Relaxed structures from a DFT study of Bi on Zn's site in ZnTe (F-43m)

They can include metastable forms and reference structures, such as a clean host or a free molecule. Learned potentials proposed many of the starting structures, and made any amorphous part.

A periodic cell (BiTe128Zn127, charge +1), relaxed in r2SCAN:
256
Lattice="-12.2286 12.2286 12.2286 12.2286 -12.2286 12.2286 12.2286 12.2286 -12.2286" pbc="T T T"
Zn 12.19 9.085 -9.085
Zn 9.084 12.19 -9.085
Te 7.641 7.642 -7.642
Te 13.769 7.6 -7.6
Te 10.697 10.697 -7.628
Te 7.599 13.769 -7.6
Zn 6.112 6.113 -6.113
Zn 12.22 6.084 -6.084
Zn 9.16 9.161 -6.099
Zn 6.084 12.221 -6.084
Te 7.65 4.59 -4.59
Te 13.758 4.571 -4.57
Te 10.7 7.641 -4.581
Te 4.59 7.651 -4.59
Te 7.64 10.701 -4.581
Te 4.57 13.759 -4.57
Zn 6.132 3.062 -3.061
Zn 18.327 3.068 -3.068
Zn 3.061 6.132 -3.061
Zn 9.173 6.114 -3.052
Zn 15.28 6.114 -3.055
Zn 6.113 9.174 -3.052
Zn 12.226 9.17 -3.053
Zn 9.169 12.227 -3.053
Zn 6.114 15.281 -3.055
Zn 3.067 18.327 -3.068
Zn 12.225 3.048 -3.048
Zn 3.047 12.225 -3.048
Te 1.728 1.728 -1.729
Te 7.646 1.53 -1.53
Te 13.758 1.525 -1.525
Te 19.856 1.531 -1.531
Te 4.628 4.628 -1.54
Te 10.7 4.585 -1.527
Te 16.809 4.588 -1.528
Te 1.53 7.647 -1.53
Te 13.755 7.644 -1.528
Te 7.657 7.658 -1.53
Te 4.584 10.7 -1.527
Te 10.703 10.704 -1.53
Te 1.524 13.758 -1.525
Te 7.643 13.755 -1.528
Te 4.587 16.81 -1.528
Te 1.531 19.856 -1.531
Bi -0.001 0 0
Zn 6.134 0 0
Zn 12.228 0 0
Zn 18.322 0 0
Zn 3.143 3.143 0.038
Zn 9.175 3.059 0.002
Zn 15.281 3.059 -0.001
Zn -0.001 6.135 0
Zn 6.144 6.144 0.008
Zn 12.228 6.114 0
Zn 3.058 9.176 0.002
Zn 9.18 9.181 0.003
Zn -0.001 12.229 0
Zn 6.114 12.229 0
Zn 3.058 15.282 -0.002
Zn -0.001 18.323 0
Te 7.646 -1.53 1.53
Te 13.758 -1.525 1.525
Te 19.856 -1.531 1.532
Te 4.6 1.531 1.531
Te 10.698 1.525 1.525
Te 16.81 1.53 1.53
Te 1.531 4.601 1.531
Te 7.647 4.588 1.528
Te 13.756 4.585 1.527
Te -1.531 7.647 1.53
Te 4.587 7.647 1.528
Te 10.701 7.644 1.528
Te 1.524 10.699 1.525
Te 7.643 10.702 1.528
Te -1.526 13.758 1.525
Te 4.584 13.757 1.527
Te 1.529 16.81 1.53
Te -1.532 19.856 1.531
Te 1.728 -1.729 1.729
Te -1.73 1.729 1.729
Zn 12.225 -3.048 3.048
Zn 12.231 3.048 3.048
Zn -3.048 12.225 3.048
Zn 3.047 12.232 3.048
Zn 6.132 -3.062 3.062
Zn 18.327 -3.068 3.068
Zn 3.143 0.038 3.144
Zn 9.175 0.002 3.059
Zn 15.281 -0.002 3.059
Zn 0.038 3.144 3.144
Zn 6.129 3.068 3.068
Zn 18.324 3.062 3.062
Zn -3.062 6.132 3.062
Zn 3.067 6.13 3.068
Zn 9.176 6.115 3.055
Zn 15.283 6.114 3.052
Zn 0.001 9.176 3.059
Zn 6.114 9.176 3.055
Zn 12.23 9.17 3.053
Zn 9.169 12.23 3.053
Zn -0.002 15.282 3.059
Zn 6.114 15.283 3.052
Zn -3.068 18.328 3.068
Zn 3.061 18.325 3.062
Te 7.65 -4.59 4.59
Te 13.758 -4.571 4.571
Te 4.628 -1.541 4.629
Te 10.7 -1.527 4.585
Te 16.809 -1.528 4.588
Te 1.531 1.531 4.601
Te 7.647 1.528 4.588
Te 13.756 1.527 4.585
Te -1.541 4.629 4.629
Te 4.586 4.587 4.587
Te 10.698 4.571 4.571
Te 16.806 4.59 4.59
Te 1.527 7.647 4.588
Te 7.638 7.638 4.578
Te 13.756 7.641 4.581
Te -4.591 7.651 4.59
Te -1.527 10.7 4.585
Te 4.57 10.699 4.571
Te 10.698 10.698 4.582
Te -4.571 13.759 4.571
Te 1.526 13.757 4.585
Te 7.64 13.757 4.581
Te -1.529 16.81 4.588
Te 4.59 16.806 4.59
Zn 6.112 -6.113 6.113
Zn 12.22 -6.084 6.085
Zn 3.061 -3.062 6.132
Zn 9.173 -3.052 6.114
Zn 15.28 -3.055 6.115
Zn -0.001 0 6.135
Zn 6.144 0.008 6.144
Zn 12.228 0 6.114
Zn -3.062 3.062 6.132
Zn 3.067 3.068 6.13
Zn 9.176 3.055 6.115
Zn 15.283 3.052 6.114
Zn -6.114 6.113 6.113
Zn 0.007 6.144 6.144
Zn 6.115 6.116 6.116
Zn 12.236 6.084 6.084
Zn -3.053 9.174 6.114
Zn 3.054 9.176 6.115
Zn 9.166 9.167 6.097
Zn -6.085 12.221 6.085
Zn -0.001 12.229 6.114
Zn 6.084 12.237 6.085
Zn -3.055 15.281 6.115
Zn 3.052 15.283 6.114
Te 7.641 -7.642 7.642
Te 13.768 -7.6 7.6
Te 10.7 -4.581 7.641
Te 1.53 -1.53 7.647
Te 13.755 -1.528 7.644
Te -1.531 1.53 7.647
Te 4.587 1.528 7.647
Te 10.701 1.528 7.644
Te 1.527 4.588 7.647
Te 7.638 4.578 7.638
Te 13.756 4.581 7.641
Te -7.643 7.642 7.642
Te 4.577 7.638 7.638
Te 10.687 7.6 7.6
Te -4.582 10.701 7.641
Te 1.528 10.702 7.644
Te 7.6 10.688 7.6
Te -7.601 13.769 7.6
Te -1.529 13.755 7.644
Te 4.581 13.757 7.641
Te 4.59 -4.59 7.651
Te 7.657 -1.53 7.658
Te -4.591 4.59 7.651
Te -1.531 7.658 7.658
Zn 12.189 -9.085 9.085
Zn 12.266 9.085 9.085
Zn -9.086 12.19 9.085
Zn 9.084 12.267 9.085
Zn 9.16 -6.099 9.161
Zn 6.113 -3.052 9.174
Zn 12.226 -3.053 9.17
Zn 3.058 0.002 9.176
Zn 9.18 0.003 9.181
Zn 0.001 3.059 9.176
Zn 6.114 3.055 9.177
Zn 12.229 3.053 9.17
Zn -3.053 6.114 9.174
Zn 3.054 6.114 9.177
Zn 9.166 6.096 9.167
Zn -6.1 9.161 9.161
Zn 0.003 9.181 9.181
Zn 6.096 9.167 9.167
Zn -3.054 12.227 9.17
Zn 3.053 12.23 9.17
Te 10.499 10.5 10.5
Te 10.697 -7.628 10.697
Te 7.64 -4.581 10.701
Te 4.584 -1.527 10.701
Te 10.703 -1.53 10.704
Te 1.524 1.525 10.699
Te 7.643 1.528 10.702
Te -1.527 4.585 10.701
Te 4.57 4.57 10.699
Te 10.698 4.582 10.699
Te -4.582 7.641 10.701
Te 1.528 7.644 10.702
Te 7.6 7.6 10.688
Te -7.628 10.697 10.697
Te -1.53 10.704 10.704
Te 4.581 10.699 10.699
Zn 9.084 -9.085 12.19
Zn 6.084 -6.084 12.221
Zn 9.169 -3.053 12.227
Zn 3.047 -3.048 12.225
Zn -0.001 0 12.229
Zn 6.114 0 12.229
Zn -3.048 3.048 12.225
Zn 3.047 3.048 12.232
Zn 9.169 3.053 12.23
Zn -6.085 6.084 12.221
Zn -0.001 6.114 12.229
Zn 6.084 6.084 12.237
Zn -9.085 9.085 12.19
Zn -3.054 9.17 12.227
Zn 3.052 9.17 12.23
Zn 9.084 9.085 12.267
Te 7.599 -7.6 13.769
Te 4.57 -4.571 13.759
Te 1.524 -1.525 13.758
Te 7.643 -1.528 13.756
Te -1.526 1.525 13.758
Te 4.584 1.527 13.757
Te -4.571 4.571 13.759
Te 1.526 4.585 13.757
Te 7.64 4.581 13.757
Te -7.601 7.6 13.769
Te -1.529 7.644 13.756
Te 4.581 7.64 13.757
Zn 6.114 -3.055 15.281
Zn 3.058 -0.002 15.282
Zn -0.002 3.059 15.282
Zn 6.114 3.052 15.284
Zn -3.055 6.114 15.281
Zn 3.051 6.114 15.284
Te 4.587 -1.528 16.81
Te 1.529 1.53 16.81
Te -1.529 4.588 16.81
Te 4.59 4.59 16.807
Zn 3.067 -3.068 18.328
Zn -0.001 0 18.323
Zn -3.069 3.068 18.328
Zn 3.061 3.061 18.325
Te 1.531 -1.531 19.857
Te -1.532 1.531 19.857

A periodic cell (BiTe128Zn127, net moment 1 μB), relaxed in r2SCAN:
256
Lattice="-12.2286 12.2286 12.2286 12.2286 -12.2286 12.2286 12.2286 12.2286 -12.2286" pbc="T T T"
Bi 11.781 11.782 -11.782
Zn 12.258 9.1 -9.099
Zn 9.099 12.259 -9.1
Te 10.709 10.71 -7.662
Te 13.772 7.575 -7.574
Te 7.65 7.65 -7.65
Te 7.574 13.773 -7.574
Zn 6.119 6.12 -6.119
Zn 12.219 6.072 -6.071
Zn 9.179 9.18 -6.123
Zn 6.071 12.22 -6.071
Te 7.645 4.59 -4.59
Te 13.759 4.561 -4.56
Te 4.589 7.646 -4.59
Te 10.696 7.644 -4.586
Te 7.643 10.697 -4.586
Te 4.56 13.759 -4.56
Zn 6.113 3.063 -3.062
Zn 18.336 3.065 -3.065
Zn 3.062 6.113 -3.062
Zn 9.169 6.117 -3.057
Zn 15.282 6.113 -3.054
Zn 6.116 9.17 -3.057
Zn 12.226 9.171 -3.061
Zn 9.17 12.227 -3.061
Zn 6.113 15.283 -3.054
Zn 3.064 18.337 -3.065
Zn 12.225 3.041 -3.04
Zn 3.04 12.225 -3.04
Te 1.526 1.527 -1.527
Te 7.64 1.531 -1.531
Te 13.761 1.52 -1.519
Te 19.866 1.536 -1.536
Te 4.597 4.597 -1.532
Te 10.699 4.586 -1.529
Te 16.811 4.589 -1.528
Te 1.531 7.641 -1.531
Te 7.646 7.647 -1.528
Te 13.754 7.646 -1.531
Te 4.585 10.699 -1.529
Te 10.698 10.699 -1.533
Te 1.519 13.761 -1.519
Te 7.645 13.755 -1.531
Te 4.588 16.812 -1.528
Te 1.535 19.866 -1.536
Zn 6.118 -0.002 0.003
Zn 12.23 -0.005 0.005
Zn 18.341 0 0.001
Zn 3.046 3.047 -0.05
Zn 9.169 3.057 -0.004
Zn 15.288 3.057 0
Zn -0.003 6.119 0.003
Zn 6.118 6.119 -0.004
Zn 12.228 6.114 -0.002
Zn 3.056 9.17 -0.004
Zn 9.173 9.174 -0.001
Zn -0.006 12.231 0.005
Zn 6.114 12.229 -0.002
Zn 12.223 12.224 -0.002
Zn 3.056 15.288 0
Zn -0.001 18.342 0.001
Te 7.644 -1.531 1.531
Te 13.761 -1.53 1.53
Te 19.89 -1.519 1.519
Te 4.598 1.548 1.517
Te 10.696 1.522 1.521
Te 16.817 1.529 1.53
Te 1.547 4.598 1.517
Te 7.646 4.589 1.523
Te 13.758 4.585 1.524
Te -1.531 7.644 1.531
Te 4.588 7.647 1.523
Te 10.702 7.645 1.526
Te 1.522 10.697 1.521
Te 7.644 10.703 1.526
Te -1.53 13.762 1.53
Te 4.585 13.759 1.524
Te 1.529 16.818 1.53
Te -1.519 19.89 1.519
Te 1.86 -1.78 1.78
Te -1.78 1.861 1.78
Zn 18.352 -3.049 3.049
Zn 12.233 3.042 3.04
Zn 9.173 6.114 3.049
Zn 6.113 9.173 3.049
Zn 3.041 12.234 3.04
Zn -3.049 18.352 3.049
Zn 6.129 -3.064 3.064
Zn 12.229 -3.055 3.055
Zn 9.172 -0.001 3.057
Zn 15.289 -0.002 3.058
Zn 3.18 0.051 3.147
Zn 6.122 3.064 3.054
Zn 18.327 3.066 3.067
Zn 0.051 3.18 3.147
Zn -3.065 6.129 3.064
Zn 3.063 6.123 3.054
Zn 15.279 6.12 3.054
Zn -0.001 9.172 3.057
Zn 12.227 9.172 3.057
Zn -3.056 12.23 3.055
Zn 9.171 12.228 3.057
Zn -0.003 15.29 3.058
Zn 6.119 15.28 3.054
Zn 3.066 18.328 3.067
Te 7.655 -4.592 4.592
Te 13.756 -4.582 4.582
Te 4.648 -1.539 4.65
Te 10.702 -1.526 4.584
Te 16.815 -1.532 4.585
Te 1.535 1.536 4.591
Te 7.645 1.528 4.585
Te 13.759 1.526 4.583
Te -1.54 4.649 4.65
Te 4.586 4.586 4.582
Te 10.696 4.561 4.558
Te 16.802 4.596 4.592
Te 1.527 7.646 4.585
Te 7.636 7.637 4.574
Te 13.756 7.644 4.583
Te -4.593 7.655 4.592
Te -1.527 10.703 4.584
Te 4.56 10.697 4.558
Te 10.697 10.698 4.585
Te -4.583 13.757 4.582
Te 1.525 13.76 4.583
Te 7.643 13.756 4.583
Te -1.533 16.815 4.585
Te 4.595 16.802 4.592
Zn 6.118 -6.116 6.116
Zn 12.232 -6.11 6.11
Zn 3.066 -3.067 6.13
Zn 9.18 -3.055 6.115
Zn 15.285 -3.059 6.112
Zn -0.001 0 6.116
Zn 12.231 0 6.115
Zn -3.067 3.066 6.13
Zn 3.064 3.065 6.121
Zn 9.174 3.051 6.109
Zn 15.282 3.054 6.116
Zn -6.117 6.118 6.117
Zn 6.112 6.112 6.111
Zn 12.233 6.073 6.07
Zn -3.056 9.18 6.115
Zn 3.051 9.175 6.109
Zn 9.164 9.165 6.1
Zn -6.111 12.233 6.11
Zn -0.001 12.231 6.115
Zn 6.072 12.234 6.07
Zn 12.226 12.226 6.11
Zn -3.06 15.286 6.112
Zn 3.054 15.283 6.116
Zn 6.158 0.005 6.156
Zn 0.004 6.159 6.156
Te 7.647 -7.642 7.642
Te 13.761 -7.631 7.631
Te 10.705 -4.582 7.64
Te 1.529 -1.529 7.64
Te 13.757 -1.53 7.643
Te -1.53 1.529 7.64
Te 4.588 1.528 7.646
Te 10.704 1.53 7.643
Te 1.528 4.589 7.646
Te 7.636 4.574 7.633
Te 13.756 4.583 7.64
Te -7.643 7.647 7.642
Te 4.573 7.637 7.633
Te 10.689 7.579 7.58
Te -4.583 10.706 7.64
Te 1.53 10.704 7.644
Te 7.578 10.69 7.58
Te -7.632 13.761 7.631
Te -1.53 13.758 7.643
Te 4.582 13.757 7.64
Te 4.595 -4.592 7.655
Te 7.671 -1.532 7.668
Te -4.592 4.596 7.655
Te -1.532 7.671 7.668
Zn 12.279 9.082 9.049
Zn 9.082 12.28 9.049
Zn 12.278 -9.181 9.182
Zn 9.174 -6.106 9.165
Zn 6.119 -3.054 9.177
Zn 12.232 -3.059 9.172
Zn 3.056 0 9.169
Zn 9.188 0.005 9.187
Zn 0 3.057 9.169
Zn 6.113 3.054 9.174
Zn 12.228 3.06 9.172
Zn -3.054 6.12 9.178
Zn 3.053 6.113 9.174
Zn 9.161 6.099 9.163
Zn -6.106 9.175 9.165
Zn 0.005 9.189 9.187
Zn 6.098 9.162 9.163
Zn -3.059 12.233 9.172
Zn 3.059 12.229 9.172
Zn -9.182 12.279 9.182
Te 10.448 10.449 10.368
Te 10.711 -7.63 10.681
Te 7.643 -4.583 10.701
Te 4.585 -1.524 10.699
Te 10.707 -1.532 10.707
Te 1.519 1.52 10.696
Te 7.646 1.531 10.703
Te -1.525 4.585 10.699
Te 4.56 4.561 10.698
Te 10.699 4.589 10.699
Te -4.584 7.644 10.701
Te 1.531 7.646 10.703
Te 7.574 7.575 10.685
Te -7.631 10.712 10.681
Te -1.532 10.708 10.707
Te 4.588 10.699 10.7
Zn 9.082 -9.049 12.178
Zn 6.072 -6.07 12.224
Zn 9.171 -3.056 12.23
Zn 3.041 -3.04 12.224
Zn 6.114 0.003 12.229
Zn -3.04 3.042 12.224
Zn 3.04 3.04 12.232
Zn 9.17 3.061 12.231
Zn -6.071 6.073 12.224
Zn 0.002 6.114 12.229
Zn 6.071 6.072 12.237
Zn -9.049 9.082 12.178
Zn 9.099 9.1 12.199
Zn -3.057 9.172 12.23
Zn 3.061 9.171 12.231
Te 7.578 -7.58 13.768
Te 4.561 -4.557 13.761
Te 1.522 -1.521 13.76
Te 7.644 -1.526 13.755
Te -1.521 1.522 13.76
Te 4.585 1.529 13.758
Te -4.558 4.561 13.76
Te 1.529 4.586 13.758
Te 7.643 4.587 13.761
Te -7.581 7.579 13.768
Te -1.527 7.645 13.755
Te 4.586 7.644 13.761
Zn 6.113 -3.048 15.284
Zn 3.056 0.004 15.287
Zn 0.004 3.057 15.287
Zn 6.116 3.057 15.288
Zn -3.049 6.114 15.284
Zn 3.057 6.117 15.288
Te 4.588 -1.523 16.811
Te 1.531 1.531 16.817
Te -1.524 4.589 16.811
Te 4.589 4.59 16.812
Zn 3.063 -3.054 18.335
Zn -3.055 3.064 18.335
Zn 3.062 3.063 18.344
Te 1.547 -1.517 19.859
Te -1.518 1.548 19.859

A periodic cell (BiTe128Zn127, charge -1), relaxed in r2SCAN:
256
Lattice="-12.2286 12.2286 12.2286 12.2286 -12.2286 12.2286 12.2286 12.2286 -12.2286" pbc="T T T"
Te 10.719 10.686 -7.666
Zn 6.124 6.12 -6.117
Zn 18.343 6.112 -6.114
Zn 9.187 9.179 -6.134
Zn 15.288 9.162 -6.12
Zn 6.115 12.233 -6.118
Te 7.641 4.583 -4.583
Te 13.757 4.585 -4.586
Te 10.699 7.642 -4.592
Te 16.813 7.64 -4.582
Te 4.623 7.681 -4.592
Te 7.66 10.711 -4.598
Te 13.753 10.699 -4.597
Te 4.586 13.753 -4.586
Te 10.7 13.754 -4.594
Te 4.584 19.868 -4.578
Zn 6.108 3.056 -3.056
Zn 12.233 3.059 -3.057
Zn 18.26 3.112 -3.089
Zn 9.174 6.116 -3.061
Zn 15.253 6.143 -3.059
Zn 6.142 9.198 -3.057
Zn 12.217 9.183 -3.068
Zn 3.057 12.228 -3.055
Zn 9.181 12.231 -3.061
Zn 6.134 15.264 -3.059
Zn 3.115 6.172 -3.049
Zn 3.1 18.293 -3.047
Te 1.605 1.618 -1.577
Te 13.761 1.532 -1.528
Te 4.603 4.603 -1.526
Te 10.699 4.584 -1.531
Te 16.766 4.634 -1.521
Te 1.531 7.647 -1.527
Te 7.655 7.653 -1.53
Te 13.734 7.662 -1.528
Te 4.59 10.703 -1.527
Te 10.699 10.704 -1.527
Te 7.656 13.745 -1.524
Te 1.527 13.757 -1.529
Te 4.619 16.777 -1.521
Te 1.612 19.799 -1.514
Te 19.623 1.781 -1.271
Zn 6.09 0.001 -0.003
Zn 12.231 0.004 -0.004
Zn 9.168 3.049 -0.01
Zn 3.095 3.076 0.034
Zn 15.279 3.062 0.008
Zn 6.129 6.123 -0.003
Zn 12.223 6.116 0
Zn 3.056 9.174 -0.001
Zn 9.176 9.176 0.006
Zn 6.118 12.225 0.007
Zn 3.059 15.279 0.005
Zn 0.009 18.345 0.009
Zn 6.109 18.344 0.008
Zn 18.262 -0.036 0.066
Zn 2.994 21.441 0.093
Te 1.489 -1.428 1.49
Te 10.696 1.522 1.523
Te 1.529 4.596 1.53
Te 7.641 4.571 1.516
Te 13.748 4.589 1.534
Te -1.528 7.647 1.532
Te 4.582 7.639 1.518
Te 10.699 7.64 1.53
Te 1.513 10.7 1.514
Te 7.645 10.698 1.536
Te 13.747 10.706 1.533
Te -1.53 13.757 1.528
Te 4.586 13.752 1.53
Te 1.537 16.802 1.538
Te 4.586 19.867 1.533
Te 4.582 1.512 1.552
Te 16.769 1.536 1.581
Te -1.578 1.618 1.606
Te -1.515 19.799 1.612
Zn 12.226 -3.041 3.039
Zn 9.167 6.091 3.038
Zn 3.036 12.225 3.037
Zn 0.092 21.441 2.995
Zn 3.049 -0.099 3.05
Zn 9.162 -0.005 3.052
Zn 15.256 -0.003 3.089
Zn 21.396 -0.024 3.057
Zn 6.11 3.045 3.051
Zn 12.222 3.048 3.053
Zn 0.033 3.076 3.096
Zn 18.329 3.07 3.078
Zn 3.057 6.116 3.058
Zn 15.276 6.119 3.065
Zn -3.05 6.172 3.116
Zn -0.002 9.174 3.057
Zn 6.107 9.161 3.053
Zn 12.217 9.173 3.065
Zn -3.056 12.228 3.058
Zn 9.175 12.23 3.067
Zn 0.004 15.279 3.06
Zn 6.117 15.278 3.061
Zn -3.048 18.293 3.101
Zn 3.064 18.342 3.065
Te 7.628 7.601 4.547
Te 4.543 10.684 4.543
Te 13.767 -4.558 4.56
Te 4.613 -1.54 4.614
Te 10.695 -1.53 4.583
Te 16.821 -1.528 4.581
Te 1.552 1.512 4.583
Te 7.643 1.525 4.586
Te 13.736 1.527 4.604
Te 19.869 1.528 4.58
Te -1.527 4.603 4.604
Te 4.578 4.573 4.579
Te 10.696 4.57 4.575
Te 16.798 4.594 4.605
Te 1.517 7.639 4.583
Te 13.748 7.643 4.591
Te -4.593 7.681 4.624
Te -1.528 10.703 4.591
Te 10.682 10.683 4.592
Te 7.624 13.74 4.588
Te -4.587 13.753 4.587
Te 1.529 13.752 4.587
Te -1.522 16.777 4.62
Te 4.589 16.807 4.59
Te -4.579 19.868 4.585
Te 1.532 19.867 4.587
Zn 12.233 -6.075 6.081
Zn 9.169 -3.06 6.114
Zn 15.294 -3.048 6.11
Zn -0.004 0.001 6.091
Zn 6.124 -0.004 6.125
Zn 12.213 -0.005 6.125
Zn 3.05 3.045 6.11
Zn -3.057 3.056 6.109
Zn 9.167 3.053 6.113
Zn 15.275 3.054 6.125
Zn -6.118 6.12 6.125
Zn -0.004 6.123 6.13
Zn 6.102 6.104 6.103
Zn 12.217 6.099 6.107
Zn -3.058 9.198 6.143
Zn 3.052 9.161 6.108
Zn 9.084 9.159 6.104
Zn 15.277 9.169 6.126
Zn 6.095 12.145 6.096
Zn -6.119 12.233 6.116
Zn 0.006 12.225 6.119
Zn -3.06 15.264 6.135
Zn 3.06 15.278 6.118
Zn 0.007 18.344 6.11
Te 7.644 -7.642 7.645
Te 13.85 -7.519 7.584
Te 10.699 -4.586 7.642
Te 13.757 -1.53 7.643
Te 4.585 1.525 7.644
Te 10.695 1.53 7.649
Te -4.584 4.583 7.642
Te 1.515 4.571 7.642
Te 7.635 4.578 7.636
Te 13.755 4.583 7.646
Te 4.546 7.601 7.629
Te 10.67 7.615 7.601
Te 7.577 10.647 7.578
Te 1.535 10.698 7.646
Te 4.587 13.74 7.625
Te 7.65 -1.532 7.651
Te -1.531 7.653 7.656
Te -4.599 10.711 7.661
Te 13.736 10.678 7.655
Te -1.525 13.745 7.656
Zn 12.374 -9.035 9.124
Zn 12.27 9.016 9.141
Zn 6.103 9.159 9.085
Zn 9.183 -6.121 9.184
Zn 6.113 -3.06 9.17
Zn 12.231 -3.061 9.17
Zn 3.051 -0.005 9.162
Zn 9.173 -0.002 9.174
Zn -0.011 3.049 9.169
Zn 6.112 3.053 9.167
Zn 12.226 3.062 9.176
Zn -3.062 6.116 9.175
Zn 3.037 6.091 9.168
Zn 9.168 6.107 9.169
Zn -6.134 9.179 9.188
Zn 0.005 9.176 9.177
Zn -3.062 12.231 9.182
Zn 3.067 12.23 9.176
Bi 9.68 12.557 9.681
Te 10.701 -7.658 10.702
Te 7.641 -4.586 10.7
Te 4.582 -1.53 10.696
Te 10.697 -1.534 10.698
Te 1.522 1.522 10.697
Te 7.649 1.53 10.696
Te -1.532 4.584 10.7
Te 4.575 4.57 10.697
Te 10.702 4.588 10.703
Te -4.593 7.643 10.7
Te 1.529 7.64 10.7
Te 7.6 7.615 10.671
Te -7.667 10.686 10.719
Te -1.528 10.704 10.7
Te 4.591 10.683 10.683
Te -4.595 13.754 10.701
Te 11.074 10.26 11.075
Zn 11.549 -11.496 11.55
Zn 6.08 -6.075 12.234
Zn 12.218 -6.118 12.219
Zn 9.169 -3.061 12.232
Zn 3.038 -3.041 12.227
Zn -0.005 0.004 12.232
Zn 6.124 -0.005 12.214
Zn 12.219 0.002 12.219
Zn 3.052 3.048 12.223
Zn -3.058 3.059 12.234
Zn 9.175 3.062 12.227
Zn -0.001 6.116 12.224
Zn 6.106 6.099 12.218
Zn -3.069 9.183 12.218
Zn 3.064 9.173 12.218
Zn 9.14 9.016 12.271
Zn 9.123 -9.035 12.375
Te 4.603 1.527 13.737
Te 1.533 4.589 13.749
Te 4.59 7.643 13.749
Te -1.528 7.662 13.735
Te 1.532 10.706 13.748
Te 7.654 10.678 13.737
Te 4.559 -4.558 13.768
Te 7.642 -1.53 13.758
Te -1.529 1.532 13.762
Te -4.587 4.585 13.758
Te 7.645 4.583 13.756
Te -4.598 10.699 13.754
Te 7.583 -7.519 13.851
Zn 6.11 -3.048 15.295
Zn 3.088 -0.003 15.257
Zn 0.007 3.062 15.28
Zn 6.124 3.054 15.276
Zn -3.06 6.143 15.254
Zn 3.064 6.119 15.277
Zn -6.121 9.162 15.289
Zn 6.125 9.169 15.278
Te 4.58 -1.528 16.822
Te 1.58 1.536 16.77
Te -1.522 4.634 16.767
Te 4.604 4.594 16.799
Te -4.583 7.64 16.814
Zn 0.065 -0.036 18.263
Zn -3.09 3.112 18.261
Zn 3.077 3.07 18.33
Te -1.272 1.781 19.624
Te 4.579 1.528 19.87
Zn 3.056 -0.025 21.397
